DFT results

According to r²SCAN, Sc4Ga5Si2 in P2/m has a mean imaginary part of the interband dielectric function from 800 to 2500 nm of 37.

According to r2SCAN+rVV10, C32H16Cl2N8Sn in No. 2 has an energy offset between the first and second valence bands of 1.09 eV.

According to r2SCAN+rVV10, SbAsP2 in No. 8 has a formation energy per atom of 0.1 eV per atom.

According to r2SCAN+rVV10, Na3Eu3GaSb4 in No. 186 has an electronic density of states at the Fermi level N(E_F) of 0.10 per eV per atom.

According to r²SCAN, Ca2Cu4Al5 in No. 69 has a plasma energy ħω_p of 4.03 eV, a Fermi velocity v_F (rms) of 6.18 ×10⁵ m/s, an electrical resistivity times electron MFP of 20.1 ×10⁻¹⁶ Ω m², a ħω_p,min of 3.32 eV, a maximum Drude plasma frequency of 4.37 eV and a resistivity scaling figure of merit ρλ for the best axis of 17.5 ×10⁻¹⁶ Ω m².

At the r2SCAN+rVV10 level, Cs3YNp2Se6 in No. 12 shows a closest Y–Se contact distance of 2.90 Å, a closest Np–Se contact distance of 2.96 Å and a closest Cs–Se contact distance of 3.57 Å.

At the r2SCAN+U+rVV10 level, WP5O15 in No. 11 shows a hole effective mass along a of 4.2 m₀.

At the r2SCAN+rVV10 level, NaPbInCl6 in P-31c shows an electric field gradient (EFG) V_zz at sodium nuclei of 0.19 ×10²¹ V/m², a Na quadrupolar asymmetry parameter η_Q of 0.00, a Na NQCC (absolute value) of 0.478 MHz, a maximum sodium nuclear quadrupole resonance (NQR) frequency of 0.239 MHz, an electric field gradient (EFG) V_zz at lead nuclei of 1.11 ×10²¹ V/m² and a Pb quadrupolar asymmetry parameter η_Q of 0.00.

According to r²SCAN, Mg3AuAl3Si2 in No. 189 has a closest Al–Si contact distance of 2.54 Å, a closest Au–Al contact distance of 2.64 Å and a closest Mg–Au contact distance of 2.74 Å.

At the r²SCAN level, La3CuGe2 in No. 62 shows an average Bader volume of La of 26.2 Å³, an average Bader volume of Cu of 19.1 Å³ and an average Bader volume of Ge of 31.7 Å³.

According to r²SCAN, Ni6AlSi in No. 123 has a plasma energy ħω_p of 2.86 eV, a Fermi velocity v_F (rms) of 2.17 ×10⁵ m/s, an electrical resistivity times electron MFP of 15.5 ×10⁻¹⁶ Ω m², a ħω_p,min of 2.81 eV, a maximum Drude plasma frequency of 2.89 eV and a resistivity scaling figure of merit ρλ for the best axis of 15.3 ×10⁻¹⁶ Ω m².

According to r²SCAN, EuTl2 in No. 194 has an average QTAIM charge of Eu of 1.24 e and an average QTAIM charge of Tl of -0.62 e.

According to r2SCAN+rVV10 shifted to the HSE06 gap, AuInI4 in No. 82 has a calculated offset of the absorption onset above the band gap of 0.03 eV, an energy at which direct absorption first reaches 10 per micrometre of 2.94 eV, a direct-transition absorption coefficient α(589 nm) of 0.00 per μm and an ideal PCE at 0.5 μm absorber thickness (direct transitions only) of 14.1 %.

According to r²SCAN, Zr2PdAl3 in R-3m has a formation energy per atom of -0.8 eV per atom.

At the r²SCAN level, Na6ZrO5 in I4mm shows an average Bader volume of Na of 8.7 Å³, an average Bader volume of Zr of 11.5 Å³ and an average Bader volume of O of 19.1 Å³.

According to r2SCAN+rVV10, lead(II) hexanoate (C12H22O4Pb) in No. 2 has a C45 of 0.3 GPa, a C46 of -1.5 GPa and a C56 of 0.6 GPa.

According to r2SCAN+rVV10, Cs3LiTh2Se6 in C2/m has an average volume per atom of 34 Å3/atom.

According to r²SCAN, YAuOSe in No. 67 has a slope of E_g versus pressure of -36.0 meV/GPa, a calculated slope of E_g versus the natural logarithm of volume of 3.21 eV, a calculated volume deformation potential of the minimum direct band gap of 3.18 eV and a B of 89.2 GPa.

According to r²SCAN, the Mössbauer hyperfine parameters of 121Sb in Fe2HfSb in No. 225 has a Sb Mössbauer isomer shift with respect to InSb of 4.08 mm/s, a Mössbauer quadrupole coupling of antimony of 0.85 mm/s, an electric field gradient (EFG) V_zz at antimony nuclei of -1.93 ×10²¹ V/m² and a Sb quadrupolar asymmetry parameter η_Q of 0.00.

According to r²SCAN, Ba2Ti3Nb4O18 in No. 14 has an electron band mass of 1.60 m₀.

At the r2SCAN+rVV10 level, Rb4Zn7As7 in No. 63 shows a closest Zn–As contact distance of 2.42 Å, a smallest arsenic–arsenic separation d_min of 2.50 Å and a closest Rb–As contact distance of 3.36 Å.

According to r²SCAN, YAgIn2 in No. 139 has a shear modulus of elasticity of 36.1 GPa, an E-modulus of 92.2 GPa, a Poisson's ratio (μ) of 0.28, a density of 7.70 g/cm³, a B of 68.6 GPa and a universal elastic anisotropy (A_U) of 0.52.

At the r²SCAN level, Sc2Ir5AlSi2 in P4/mbm shows an unscreened intraband plasma energy of 4.45 eV, a minimum Drude plasma frequency over polarization directions of 1.77 eV, a lowest plasmon energy of 20.26 eV, a solar-weighted absorptance of an optically thick sample of 44 %, a T_vis of a 10 nm film of 29 % and a width of the hyperbolic frequency range of 0.37 eV.

At the r²SCAN level, VW2MoCr in P21/m shows an orbital-resolved DOS at E_F for V 3d (eV⁻¹ per V atom) of 0.53, an orbital-resolved DOS at E_F for W 5d (eV⁻¹ per W atom) of 0.28, an orbital-resolved DOS at E_F for Mo 4d (eV⁻¹ per Mo atom) of 0.29 and an orbital-resolved DOS at E_F for Cr 3d (eV⁻¹ per Cr atom) of 0.53.

According to r²SCAN, Ti6Os7Al16 in No. 225 has a formation energy per atom of -0.5 eV per atom.

According to r²SCAN, YPd2Ge in No. 62 has an electric field gradient (EFG) V_zz at germanium nuclei of 5.08 ×10²¹ V/m², a Ge quadrupolar asymmetry parameter η_Q of 0.73, a Ge NQCC (absolute value) of 24.1 MHz and a maximum germanium nuclear quadrupole resonance (NQR) frequency of 3.83 MHz.

According to r²SCAN, Ca2GaGe in No. 11 has a closest Ga–Ge contact distance of 2.58 Å and a closest Ca–Ge contact distance of 3.12 Å.

According to r²SCAN, Ca4Pd2Al3 in C2/m has a resistivity–mean free path product along the worst axis of 29.6 ×10⁻¹⁶ Ω m².

At the r²SCAN level, LaYZr2 in No. 99 shows a B of 35.3 GPa.

According to r²SCAN, Sr2Ni3PtGe4 in P-4m2 has an orbital-resolved DOS at E_F for Sr 4d (eV⁻¹ per Sr atom) of 0.40, an orbital-resolved DOS at E_F for Ni 3d (eV⁻¹ per Ni atom) of 0.59, an orbital-resolved DOS at E_F for Pt 5d (eV⁻¹ per Pt atom) of 0.47, an orbital-resolved DOS at E_F for Ge 4s (eV⁻¹ per Ge atom) of 0.037 and an orbital-resolved DOS at E_F for Ge 4p (eV⁻¹ per Ge atom) of 0.41.

According to r²SCAN, Rb3NaPb4 in No. 63 has a m_e* along a of 0.26 m₀, a b-axis electron effective mass of 0.29 m₀ and an electron mass parallel to the c-axis of 0.36 m₀.

At the r²SCAN level, Ni5Pt7 in No. 65 shows an average Bader volume of Ni of 10.2 Å³ and an average Bader volume of Pt of 16.0 Å³.